Crystal  Symmetry  System  Functional  Computed VBM–CBM gap [eV]
Ge$_{5}$SiN$_{8}$  F$\bar{4}$3m  +1% uniaxial strain along [001]  HSE06@PBE  2.94